Simulation summary

The etch step (*Ge)(*GeH)(*Si)Si(OH) + H2O(g) + H2O(g) → (*Ge)(*Si)Si(OH)2 + *GeH2 + H2O(g) (H2O breaking the Si-Ge dimer bond, with a second H2O as the proton's relay) on (100)-oriented Si0.5Ge0.5 with a 2×1 surface whose dimer atoms each carry one H (central Si, starting bonds to O/Si/Ge/Ge = 1.66/2.36/2.40/2.46 Å, dissociation of the 2.46 Å bond, 1.22 nm² per cell) was studied in transition-state theory on HSE06-D3(BJ)//r²SCAN+rVV10 with a ωB97M-V cluster correction (remark: r2SCAN+rVV10 missed its lab check on barriers; one random arrangement of the alloy; the saddle may be that of another motion), where its log10 of the rate constant of crossing the barrier in s⁻¹ (from the adsorbed state, 25 °C) equals -4.4, its log10 of the rate constant of crossing the barrier in s⁻¹ (from the adsorbed state, 250 °C) equals 2.3 and its log10 of the rate constant of crossing the barrier in s⁻¹ (from the adsorbed state, 600 °C) equals 5.8.
N at a subsurface interstitial site of the Ni/Si-terminated NiSi(010) surface (b < a < c, N adlayer at 5.2 nm⁻² (3/cell), most weakly held adatom, most stable site in the 2.15–4.3 Å depth range, coadsorbed atoms left on the surface) was studied in rev-vdW-DF2, where its largest displacement of a host atom (in the cell, from all its N atoms together) equals 0.54 Å and its strain energy of the host lattice (in the cell, from all its N atoms together) equals 1.66 eV.
Within DFT (r2SCAN), (10-10) cleavage with Ru replacing Ta atoms at the fracture plane in TaN [P-6m2] (WC-type structure, 2.95 Ru per nm² or 1 per 4 primitive cells of the plane, charge-neutral cell, cleaved between atomic planes 1.70 Å apart into N- and Ta-terminated sides, with Ru on the relaxed Ta-terminated side) (remark: r2SCAN probably overstates the clean faces' magnetism) is found to have a Bader charge of Ru of 0.27 e, a shortest Ru-N distance of 2.166 Å and a height of Ru above the outermost host atom of -0.58 Å.
The step edge parallel to [1-210] (vicinal tilt toward (10-10)) between (10-11) terraces of Co [P6_3/mmc] (one-layer step derived from non-reconstructed vicinal (40-43), 17.0 Å terraces capped by a narrowly spaced plane pair, second most energetically favorable edge termination at the PBEsol level, its lowest-coordination site being Co with 6 nearest neighbors, results for the Co atom having 6 neighbors inside a 2.92 Å radius) was studied in DFT (PBEsol), where its outward displacement from the bulk site (normal to the vicinal surface) equals -0.12 Å, its mean change in its bond lengths from the bulk equals -2.7 %, its centre of its occupied d states (relative to the Fermi level) equals -2.02 eV and its atomic magnetic moment equals 1.87 μB.
Within r²SCAN ΔSCF, an aluminum-for-silicon substitution neighboring an oxygen-for-carbon substitution (Al_Si–O_C) in 4H-SiC (4H polytype, charge +1, on the Si site with 4 C at 1.88 to 1.89 Å and the C site with 4 Si at 1.88 to 1.90 Å, atom: O with 3 Si at 1.95 to 1.97 Å and 1 Al at 2.07 Å, part of the defect) (remark: such values missed their lab check) is found to have a core-level O 1s binding-energy shift (relative to O on C's site at charge +2) of -0.38 eV, an initial-state part of the O 1s shift (relative to O on C's site at charge +2) of -0.60 eV and a final-state (screening) part of the O 1s shift (relative to O on C's site at charge +2) of 0.22 eV.
Sr-doped polar orthorhombic (Pca2_1) Hf0.5Zr0.5O2 with Sr on 3.12% of cation sites, compensating vacancies on 1.56% and uncompensated vacancies on 1.56% of the O sites (zero external stress, random alloy modelled by one Zr16Hf15SrO62 SQS) was studied in r²SCAN+rVV10 (remark: not checked against measurements), where its Hill bulk modulus equals 212 GPa and its Hill shear modulus equals 104 GPa.
Zn2SnO4 (P4122):Si_Sn 25%, 3.1×10²¹ cm⁻³ (neutral dopants on a regular lattice, r2SCAN cell of the dopant-free crystal, SOC off) was studied in LAK on r²SCAN geometries (remark: not checked against measurements), where its shift on doping of the lowest level into which the valence band edge splits equals -0.017 eV, its spectral weight of the lowest level into which the valence band edge splits equals 28 %, its shift on doping of the second-lowest level into which the valence band edge splits equals 0.073 eV, its spectral weight of the second-lowest level into which the valence band edge splits equals 45 %, its shift on doping of the third-lowest level into which the valence band edge splits equals 0.263 eV and its spectral weight of the third-lowest level into which the valence band edge splits equals 19 %.
Substitutional platinum (Pt_Hf) in Hf [P6_3/mmc] was studied in optB86b-vdW on r²SCAN geometries (remark: not checked against measurements), where its solution energy (against bulk Pt) equals -1.22 eV.
A nitrogen-for-oxygen substitution (N_O) in HfO2 [Pca2_1] (charge state +1, 3-fold coordinated O site, C1 symmetry) was studied in RPBE at r²SCAN's lattice, where its bond length N-O (at the defect) equals 1.563 Å.
Within hybrid DFT (HSE06), a nitrogen-for-oxygen substitution neighboring a gallium self-interstitial (N_O–Ga_i) in monoclinic Ga2O3 (most favourable atomic arrangement for each defect charge) (remark: a charge isn't stable at this strain; not checked against measurements) is found to have a change in formation energy at a hydrostatic volume change of +1.5% (charge 0) of -368 meV, a change in formation energy at +2% biaxial strain in the (001) plane (charge 0) of -579 meV and a change in formation energy at +1% strain under uniaxial stress along [100] (charge 0) of -66 meV.
antipolar ZrO2, orthorhombic, SG 61 (Pbca) (on a (101) polar-phase template at +2% epitaxial strain, each phase in its own minimum-energy orientation) was studied in DFT (PBEsol) (remark: not checked against measurements), where its energy relative to the polar Pca21 film equals -2.7 meV per formula unit.
A Zn atom (bonded to 3 O and 1 H; to 4 O without the defect; 1.83 Å from the defect) at an O vacancy holding one H (charge +1; as H on metal; the missing O was bonded to 1 In, 1 Ga and 2 Zn; nearest metals Ga at 1.8 Å, Zn at 2.0 Å, In at 2.5 Å, Zn at 2.6 Å and Ga at 3.2 Å) in a-In–Ga–Zn–O with cation ratio In:Ga:Zn = 1:1:4 was studied in DFT (r2SCAN) (remark: such values missed their lab check; a learned potential made the glass), where its quadrupole coupling C_Q of ⁶⁷Zn equals -23.8 MHz and its field-gradient asymmetry η equals 0.89.
Within PBEsol on HSE06 geometries, an N vacancy (charge +3; 0.8 Å into the Al0.25Ga0.75N from the interface at the N face (000-1) of Al0.25Ga0.75N; nearest its centre are Ga at 2.3 Å, Ga at 2.3 Å and Ga at 2.4 Å) in a stack of slab of Al0.25Ga0.75N with Si3N4-covered polar faces (remark: atoms' shifts narrowly missed their lab check; one small model of the interface) is found to have an initial-state N 1s binding-energy shift caused by the defect (mean over 2 atoms 3.1 Å from the defect's centre) of 1.38 eV, an initial-state Ga 2p binding-energy shift caused by the defect (one atom 3.1 Å from the defect's centre) of 1.14 eV, an initial-state N 1s binding-energy shift caused by the defect (one atom 3.2 Å from the defect's centre, the 3rd highest in value of 3 sorts there) of 1.24 eV, an initial-state N 1s binding-energy shift caused by the defect (one atom 3.2 Å from the defect's centre, the 2nd highest in value of 3 sorts there) of 1.34 eV, an initial-state N 1s binding-energy shift caused by the defect (mean over 2 atoms 3.2 Å from the defect's centre, the highest in value of 3 sorts there) of 1.45 eV and an initial-state N 1s binding-energy shift caused by the defect (mean over 2 atoms 3.3 Å from the defect's centre, the lower in value of 2 sorts there) of 1.15 eV.
A nickel-for-yttrium substitution (Ni_Y) in cubic Y2O3 [Ia-3] (6-fold O-coordinated Y site, mean distance 2.28 Å, total magnetic moment 2 μB for q = -1 and 1 μB for q = -2, metastable configuration for q = -2) was studied in HSE06 + one-dimensional multiphonon theory (remark: a real capture probably passes through an excited state; one vibration describes it poorly; other routes probably dominate; such values missed their lab check badly, and real capture can be far faster), where its direct multiphonon capture cross-section at 300 K (electron capture at charge -1) equals 1.5e-22 cm², its direct multiphonon capture cross-section at 450 K (electron capture at charge -1) equals 2e-21 cm², its direct multiphonon capture coefficient at 300 K (electron capture at charge -1) equals 2.4e-15 cm³/s and its activation energy of the capture cross-section near 300 K (electron capture at charge -1) equals 0.19 eV.
Within DFT (r2SCAN), an added hydrogen atom in amorphous Ta4N (one simulated sample, most stable site, local environment of Ta at 1.92, 1.99 and 2.00 Å, neglecting zero-point motion) (remark: not checked against measurements; a learned potential made the glass) is found to have a solution energy at the most stable site (per atom, from H2 gas) of -0.60 eV.
an Al vacancy near the interface of SiO2 on the polar faces of Al0.25Ga0.75N (3.1 Å into the Al0.25Ga0.75N from interface 1, the metal face, (0001), of Al0.25Ga0.75N against SiO2, at a site bonded to 4 N, Fermi level at the VBM of Al0.25Ga0.75N, against fcc Al) was studied in HISS (remark: one site in one model; includes a wider rearrangement of the stack; not converged with the cell's size; a hybrid's energy for a metal is a doubtful reference; not checked against measurements), where its formation energy (charge -3) equals 15.85 eV.